Calculated properties

r2SCAN run on BaSr2Zn3O6 (No. 5) finished: ε_s = 12.5